tetragonal Tl2SnIBrCl2 (space group I4mm) / r2SCAN+SOC / bandgap (r2SCAN, SOC included): 1.27 eV
monoclinic Sr2LaPuO6 (space group P21/c) / r2SCAN+U / magnitude of the La quadrupole coupling constant: 32.0 MHz / highest La NQR frequency: 6.62 MHz
monoclinic titanium niobate (TiNb2O7) (space group Cm) / r2SCAN / density ρ: 4.29 g/cm3 [measured: TiNb2O7 (monoclinic, C2/m): density 4.34 g/cm³]
triclinic C9H11CdClN6O (space group P-1) / r2SCAN+rVV10 / elastic modulus c45: -0.8 GPa / elastic modulus c46: -0.2 GPa / elastic modulus c56: 5.5 GPa